Formula & Symmetry & Functional & Result \\
\hline
Sc2Ir2Ga3Al & Cm & DFT-r2SCAN & ω$_p$ 4.46 eV; RMS Fermi velocity 4.81 ×10⁵ m/s; figure of merit ρ$_{0λ}$ 12.7 ×10⁻¹⁶ Ω m²; min. plasma freq. 4.05 eV; max. plasma freq. 5.05 eV; ρλ along the most favorable axis 10.4 ×10⁻¹⁶ Ω m² \\
cubic perovskite cesium tin tribromide & - & r2SCAN+rVV10 shifted to the HSE06 gap & refractive index extrapolated to infinite wavelength 2.55; high-frequency relative permittivity 6.52; real refractive index (589 nm) 2.70; direct absorption edge (α = 1 μm⁻¹) 0.72 eV; theoretical energy difference ΔE (absorption onset minus band gap) 0.04 eV; direct absorption edge (α = 10 μm⁻¹) 1.86 eV \\
KNaPb2As2 & P3m1 & r2SCAN+rVV10 & volume per atom 30.2 Å³ per atom \\
Mg$_4$VPt$_5$ & P4/mmm, No. 123 & DFT-r2SCAN & maximum spin moment within an atomic sphere 1.69 μB \\